When Cd3Al2O6 [R3m, No. 160] is calculated with LDA, the density of states N(E) averaged over approximately EF ± 0.4 eV is 0.187 states/eV per atom.
We ran r2SCAN+SOC on MgAgZn2Te4 [Ama2, No. 40] and found that its density of states N(E) averaged over approximately EF ± 0.4 eV is 0.368 states/eV per atom.
When Sr4Cr2C [I41/amd, No. 141] is calculated with MS-PBEl (remark: not the ground state), the density of states N(E) averaged over approximately EF ± 0.4 eV is 0.809 states/eV per atom, the spin polarization P close to the Fermi level is 11.08 % and the largest single-site spin moment (m_max) is 4.301 μB.
When Zn4Ga2N [I41/amd, No. 141] is calculated with mBEEF, the density of states N(E) averaged over approximately EF ± 0.4 eV is 0.228 states/eV per atom.
We ran rev-vdW-DF2 on CoNiCl6 [R3m, No. 160] (remark: doubtful: the average over energy may be far from the value at the Fermi level itself, and can even change the other way) and found that its density of states N(E) averaged over approximately EF ± 0.4 eV is 0.558 states/eV per atom.
We ran HSE06 on Ti2NbNi3Cu3Al3 [Imm2, No. 44] (P = 20 GPa) and found that its density of states N(E) averaged over approximately EF ± 0.4 eV is 0.200 states/eV per atom.
We ran PBEsol on Mn3Fe6Co2Ni4 [P-1, No. 2] (remark: doubtful) and found that its density of states N(E) averaged over approximately EF ± 0.4 eV is 1.304 states/eV per atom, its spin polarization P close to the Fermi level is -17.19 % and its largest single-site spin moment (m_max) is 1.570 μB.
When SnTiSe4 [P-42c] (at 1.5 GPa) is calculated with PBEsol, the density of states N(E) averaged over approximately EF ± 0.4 eV is 0.256 states/eV per atom.
When Fe6Cu3PdNi2 [P4/mmm, No. 123] is calculated with r²SCAN, the density of states N(E) averaged over approximately EF ± 0.4 eV is 0.631 states/eV per atom, the spin polarization P close to the Fermi level is -55.29 % and the largest single-site spin moment (m_max) is 3.046 μB.
When Ag3Cu3Pt [Cmcm, No. 63] (biaxially strained by +0.5% in the (100) plane) is calculated with r²SCAN, the density of states N(E) averaged over approximately EF ± 0.4 eV is 0.286 states/eV per atom, the strain energy is 0.394 meV atom⁻¹ and the half-trace of the in-plane stress tensor (compression negative) is 0.888 GPa.
When Fe14CoPt [I4/mmm, No. 139] is calculated with SCAN+rVV10, the density of states N(E) averaged over approximately EF ± 0.4 eV is 0.567 states/eV per atom, the spin polarization P close to the Fermi level is -33.10 % and the largest single-site spin moment (m_max) is 2.713 μB.
When Y3Lu3Zn2N2 [R-3m, No. 166] is calculated with HSE06, the density of states N(E) averaged over approximately EF ± 0.4 eV is 0.528 states/eV per atom.
When TaSnSi6C4Ge4 [Amm2] is calculated with GFN1-xTB (tight binding), the density of states N(E) averaged over approximately EF ± 0.4 eV is 0.469 states/eV per atom.
We ran PBEsol on Mn2Co3Zn [P-3m1, No. 164] and found that its density of states N(E) averaged over approximately EF ± 0.4 eV is 1.004 states/eV per atom, its spin polarization P close to the Fermi level is 55.27 % and its largest single-site spin moment (m_max) is 2.519 μB.
We ran MS1 on ZnSbAs [P213, No. 198] (P = 1 GPa) and found that its density of states N(E) averaged over approximately EF ± 0.4 eV is 0.485 states/eV per atom.
We ran LDA on Zr4Ir7Ge6 [Im-3m, No. 229] and found that its density of states N(E) averaged over approximately EF ± 0.4 eV is 0.311 states/eV per atom.
We ran r²SCAN on Sr3V2Se7 [I4/mmm] and found that its density of states N(E) averaged over approximately EF ± 0.4 eV is 0.560 states/eV per atom, its spin polarization P close to the Fermi level is 69.83 % and its largest single-site spin moment (m_max) is 1.474 μB.
We ran rVV10 on C4H8N2Te4 [C2/m, No. 12] and found that its density of states N(E) averaged over approximately EF ± 0.4 eV is 0.101 states/eV per atom.
When Ni12AlSi3 [P4/mmm] (+4.5% uniaxial strain along [001]) is calculated with AM05, the density of states N(E) averaged over approximately EF ± 0.4 eV is 0.855 states/eV per atom.
We ran r²SCAN on TaNb2Si6 [I212121, No. 24] (I212121-ordered, unlike-pair fraction 67%) and found that its density of states N(E) averaged over approximately EF ± 0.4 eV is 0.295 states/eV per atom and its energy difference ΔE with respect to the C222 ordered configuration is 0.021 meV atom⁻¹.
We ran PBEsol on Mo4CrSi3 [I4/mcm, No. 140] (biaxially strained by -0.5% in the (100) plane) and found that its density of states N(E) averaged over approximately EF ± 0.4 eV is 0.689 states/eV per atom, its strain energy is 0.999 meV atom⁻¹ and its half-trace of the in-plane stress tensor (compression negative) is -2.352 GPa.
When TaNb3N4 [P21/m, No. 11] is calculated with r²SCAN, the density of states N(E) averaged over approximately EF ± 0.4 eV is 0.312 states/eV per atom.
When CrZn3Se4 [P-43m, No. 215] (nonmagnetic calculation) is calculated with WC, the density of states N(E) averaged over approximately EF ± 0.4 eV is 1.332 states/eV per atom.
We ran SCAN on ZnCuAl4O8 [F-43m, No. 216] and found that its density of states N(E) averaged over approximately EF ± 0.4 eV is 0.222 states/eV per atom, its spin polarization P close to the Fermi level is -98.45 % and its largest single-site spin moment (m_max) is 0.651 μB.